Sr6Y2Ga4O15 (C2); DFT (r2SCAN); formation energy: -2.90 eV per atom
ordered VSe0.5S1.5 (C2/m); r2SCAN+rVV10; electrons per atom (filled shells, V 3d): 3.7; band centre from the Fermi level (filled shells, V 3d): -2.86 eV; electrons per atom (filled shells, Se 4p): 4.4; band centre from the Fermi level (filled shells, Se 4p): -3.09 eV; electrons per atom (filled shells, S 3p): 4.5; band centre from the Fermi level (filled shells, S 3p): -3.55 eV
TlInCl3 (P-3); r2SCAN+rVV10; electrons per atom (filled shells, Tl 6s): 2.0; band centre from the valence band top (filled shells, Tl 6s): -2.95 eV; electrons per atom (filled shells, Tl 6p): 0.7; electrons per atom (filled shells, In 5s): 1.0; band centre from the valence band top (filled shells, In 5s): -4.63 eV; electrons per atom (filled shells, In 5p): 1.4
Zr8Co2Ni (C2/m); DFT (r2SCAN) (remark: metallic, and in good metals electrons carry most of the heat); bulk over shear modulus: 2.97; longitudinal sound speed: 4.75 km/s; transverse sound speed: 2.29 km/s; mean sound speed: 2.58 km/s; Debye temperature: 285 K; minimum lattice thermal conductivity: 0.72 W/(m K)
CuZn2AlS4 (I-42m); GW (G₀W₀@r2SCAN); quasiparticle weight at valence top: 0.73; quasiparticle weight at conduction bottom: 0.81
Cs3K2OsO6 (C2/m); DFT (r2SCAN); mean spins with what they induce (Os): 0.98 μB
IrPtB (P2_1/m); DFT (r2SCAN); interband ε2 (0.5 eV): 67; interband ε2 (0.75 eV): 46; interband ε2 (1 eV): 31; interband ε2 (1.25 eV): 21; interband ε2 (1.5 eV): 19; interband ε2 (2 eV): 16
K2SrBe2F8 (R-3m); DFT (r2SCAN); mean Bader basin volume (K): 17.1 Å³; mean Bader basin volume (Sr): 16.9 Å³; mean Bader basin volume (Be): 1.3 Å³; mean Bader basin volume (F): 14.5 Å³